DFT results

[ωB97M-V//ωB97X-D3(BJ)] the gas-phase dissociative electron attachment e⁻ + HOBr → BrO + H⁻ (remark: not checked against measurements): thermochemical threshold energy at 0 K = 3.34 eV
[PBE0-D3(BJ)//ωB97X-D3(BJ)] electron-induced fragmentation of a free Zr(OH) molecule into a singly charged zirconium cation, neutral OH and 2 outgoing electrons (remark: not checked against measurements; an atom's spin-orbit lowering may be too small): thermochemical threshold energy at 0 K = 11.47 eV
[CCSD(T)//ωB97X-D3(BJ)] gas-phase dissociative ionization e⁻ + Me2SO2 → CH3SO2⁺ + CH3 + 2 e⁻, parent molecule: dimethyl sulfone (remark: not checked against measurements): thermochemical threshold energy at 0 K = 11.74 eV
[CCSD(T)//ωB97X-D3(BJ)] dissociative electron ionisation of an isolated SF2Br molecule into SFBr⁺, atomic fluorine and 2 outgoing electrons (remark: not checked against measurements): thermochemical threshold energy at 0 K = 11.49 eV
[ωB97M-V//ωB97X-D3(BJ)] the gas-phase dissociative electron attachment e⁻ + WO2Cl2 → WOCl2 + O⁻ (remark: not checked against measurements; a ground state's spin is unsure): thermochemical threshold energy at 0 K = 5.38 eV
[PBE0-D3(BJ)//ωB97X-D3(BJ)] dissociative (e,2e) ionization of gas-phase Mo(CO)3(PF3) to PF3⁺ and neutral Mo(CO)3 (remark: not checked against measurements): thermochemical threshold energy at 0 K = 12.68 eV
[B2GP-PLYP-D3(BJ)//ωB97X-D3(BJ)] gas-phase dissociative ionization e⁻ + TiF4(NCMe) → TiF4⁺ + MeCN + 2 e⁻, NCMe: acetonitrile (remark: not checked against measurements): thermochemical threshold energy at 0 K = 14.96 eV
[B2GP-PLYP-D3(BJ)//ωB97X-D3(BJ)] loss of H⁻ from MgHCl on gas-phase electron attachment to leave neutral MgCl (remark: not checked against measurements): thermochemical threshold energy at 0 K = 2.31 eV
[PBE0-D3(BJ)//ωB97X-D3(BJ)] the gas-phase dissociative ionization e⁻ + FeI → Fe + I⁺ + 2 e⁻ (remark: not checked against measurements; includes a large, rough spin-orbit shift; a ground state's spin is unsure): thermochemical threshold energy at 0 K = 12.78 eV
[PBE0-D3(BJ)//ωB97X-D3(BJ)] dissociative (e,2e) ionization of gas-phase HfF4(NH3) to NH3⁺ and neutral HfF4 (remark: not checked against measurements): thermochemical threshold energy at 0 K = 11.00 eV
[ωB97M-V//ωB97X-D3(BJ)] gas-phase EI fragmentation pathway C5F10O + e⁻ → (CF3)2CFC(O)CF2 + F⁺ + 2e⁻, parent molecule: perfluoro(3-methyl-2-butanone): thermochemical threshold energy at 0 K = 22.19 eV
[CCSD(T)//ωB97X-D3(BJ)] loss of I⁻ from IrI2 on gas-phase electron attachment to leave neutral IrI (remark: not checked against measurements): thermochemical threshold energy at 0 K = -0.17 eV
[CCSD(T)//ωB97X-D3(BJ)] the gas-phase dissociative electron attachment e⁻ + RuClBr2 → RuBr2 + Cl⁻ (remark: not checked against measurements): thermochemical threshold energy at 0 K = -1.06 eV
[ωB97M-V//ωB97X-D3(BJ)] loss of F⁻ from SF4Cl on gas-phase electron attachment to leave neutral SF3Cl (remark: not checked against measurements): thermochemical threshold energy at 0 K = -1.51 eV
[CCSD(T)//ωB97X-D3(BJ)] dipolar dissociation (DD) channel e⁻ + H2NO → O⁻ + [NH2]⁺ + e⁻ (gas phase) (remark: not checked against measurements): thermochemical threshold energy at 0 K = 13.43 eV
[ωB97M-V//ωB97X-D3(BJ)] gas-phase DEA reaction GaClI + e⁻ → GaI⁻ + Cl (remark: not checked against measurements): thermochemical threshold energy at 0 K = 1.68 eV
[ωB97M-V//ωB97X-D3(BJ)] the gas-phase dissociative electron attachment e⁻ + SbH → Sb⁻ + H (remark: not checked against measurements): thermochemical threshold energy at 0 K = 1.45 eV
[B2GP-PLYP-D3(BJ)//ωB97X-D3(BJ)] gas-phase ion-pair formation e⁻ + SiMe3(tBu) → SiMe3⁻ + tBu⁺ + e⁻ (remark: not checked against measurements): thermochemical threshold energy at 0 K = 9.41 eV
[B2GP-PLYP-D3(BJ)//ωB97X-D3(BJ)] dissociative (e,2e) ionization of gas-phase ScI2(OH) to OH⁺ and neutral ScI2 (remark: not checked against measurements): thermochemical threshold energy at 0 K = 18.50 eV
[B2GP-PLYP-D3(BJ)//ωB97X-D3(BJ)] gas-phase dissociative electron attachment e⁻ + GeMe3I → GeMe2I + CH3⁻ (remark: not checked against measurements): thermochemical threshold energy at 0 K = 3.34 eV
[B2GP-PLYP-D3(BJ)//ωB97X-D3(BJ)] the gas-phase dissociative electron attachment e⁻ + InClBr2 → InBr2 + Cl⁻ (remark: not checked against measurements): thermochemical threshold energy at 0 K = 0.05 eV
[B2GP-PLYP-D3(BJ)//ωB97X-D3(BJ)] the gas-phase dissociative ionization e⁻ + GaCl2(OCH2CF3) → GaCl(OCH2CF3) + Cl⁺ + 2 e⁻ (remark: not checked against measurements): thermochemical threshold energy at 0 K = 17.07 eV
[CCSD(T)//ωB97X-D3(BJ)] dipolar dissociation (DD) channel e⁻ + BH2(SiH3) → H⁻ + [BH(SiH3)]⁺ + e⁻ (gas phase) (remark: not checked against measurements): thermochemical threshold energy at 0 K = 11.08 eV
[ωB97M-V//ωB97X-D3(BJ)] gas-phase dissociative electron attachment e⁻ + SnHMe3 → SnMe3⁻ + H (remark: not checked against measurements): thermochemical threshold energy at 0 K = 1.69 eV
[PBE0-D3(BJ)//ωB97X-D3(BJ)] TaBr(g) + e⁻ → Ta(g) + Br⁻(g) (remark: not checked against measurements; a ground state's spin is unsure; an atom's spin-orbit lowering may be too small): thermochemical threshold energy at 0 K = 0.38 eV
[B2GP-PLYP-D3(BJ)//ωB97X-D3(BJ)] the gas-phase dissociative electron attachment e⁻ + Mo(dmae)2 → Mo(dmae) + dmae⁻, dmae: 2-dimethylaminoethoxo (remark: not checked against measurements; a ground state's spin is unsure): thermochemical threshold energy at 0 K = 3.58 eV
[ωB97M-V//ωB97X-D3(BJ)] gas-phase dissociative electron attachment e⁻ + WCp(CO)2(NO) → WCp(CO)2 + NO⁻ (remark: not checked against measurements; far from the other functionals; a ground state's spin is unsure): thermochemical threshold energy at 0 K = 3.64 eV
[CCSD(T)//ωB97X-D3(BJ)] gas-phase dissociative electron attachment e⁻ + ZrMeF3 → ZrF3 + CH3⁻ (remark: not checked against measurements): thermochemical threshold energy at 0 K = 3.09 eV
[B2GP-PLYP-D3(BJ)//ωB97X-D3(BJ)] loss of F⁻ from GeF(OH)2 on gas-phase electron attachment to leave neutral Ge(OH)2 (remark: not checked against measurements): thermochemical threshold energy at 0 K = -0.26 eV
[CCSD(T)//ωB97X-D3(BJ)] gas-phase dissociative ionization e⁻ + GeMe2Br → GeMe2 + Br⁺ + 2 e⁻ (remark: not checked against measurements; a structure keeps a stray imaginary mode): thermochemical threshold energy at 0 K = 14.17 eV
[B2GP-PLYP-D3(BJ)//ωB97X-D3(BJ)] RhO(OH)⁻ + OH channel of dissociative attachment to RhO(OH)2 in the gas phase (remark: not checked against measurements): thermochemical threshold energy at 0 K = 0.90 eV
[ωB97M-V//ωB97X-D3(BJ)] gas-phase dissociative ionization e⁻ + PH2(iPr) → PH(iPr)⁺ (rearranged) + H + 2 e⁻ (remark: not checked against measurements): thermochemical threshold energy at 0 K = 11.11 eV